Computed values

1. 4H-SiC (space group P63mc), As on Si's site next to Ti on Si's site, 4H polytype, charge 0, spin 1/2, on the hexagonal site of Si and the quasi-cubic site of Si, about Cs symmetry, nucleus: C with 2 Si at 1.86 Å, 1 As at 1.89 Å and 1 Ti at 2.13 Å, 2.13 Å from the atom with the most spin: r2SCAN on HSE06 geometries (remark: in a test radical the isotropic part was over 25% off the all-electron value) ¹³C Fermi contact term a -10.3 MHz, dipolar part of the ¹³C hyperfine interaction, (A∥ − A_iso)/2 0.94 MHz
2. diamond (carbon), beryllium–beryllium complex (Be_C–Be_C), charge +1, spin 1/2, about Cs symmetry, nucleus: C with 3 C at 1.50 to 1.53 Å and 1 Be at 1.86 Å, 2.71 Å from the atom with the most spin, mean of 2 alike: HSE06 ¹³C Fermi contact term a 38.2 MHz, dipolar part of the ¹³C hyperfine interaction, (A∥ − A_iso)/2 14.1 MHz, N↑ − N↓ in the atom's Voronoi cell 0.119 electrons, s-orbital spin population in the atom's PAW sphere 0.008 electrons, l = 1 component of the spin population in the atom's PAW sphere 0.075 electrons